Simulation summary

wurtzite GaN [P63mc], O on N's site next to a vacancy of N, charge +1, spin 1/2, about Cs symmetry, nucleus: Ga with 2 N at 1.96 Å and 1 O at 2.10 Å, with the most spin / DD-PBE0 on HSE06 geometries / quadrupole coupling eQVzz/h of ⁶⁹Ga 48.3 MHz / net spin on the atom (in its Voronoi cell) 0.216 electrons